{"formula": "bare InSb(110)", "case": "neutral Sn atom on In's site, A = 1.80 nm² per surface cell", "xc": "r²SCAN+rVV10", "remark": "this method missed its lab check", "segregation energy from the 6th layer to the outermost layer, negative when segregation is favoured [eV]": -0.54, "segregation energy from the sixth atomic layer to the second atomic layer, negative if favourable [eV]": -0.10, "ΔE_seg(L6→L3), negative for favourable segregation [eV]": -0.09, "segregation energy to the 4th atomic layer from the 6th (negative = energetically favored) [eV]": -0.01}
{"formula": "bare InSb(110)", "case": "neutral Ga atom on In's site, A = 1.80 nm² per surface cell", "xc": "HSE06-D3(BJ)//r²SCAN+rVV10", "remark": "r2SCAN+rVV10 missed its lab check", "segregation energy from the 6th layer to the outermost layer, negative when segregation is favoured [eV]": 0.05, "segregation energy from the sixth atomic layer to the second atomic layer, negative if favourable [eV]": -0.01, "ΔE_seg(L6→L3), negative for favourable segregation [eV]": -0.01, "segregation energy to the 4th atomic layer from the 6th (negative = energetically favored) [eV]": 0.00}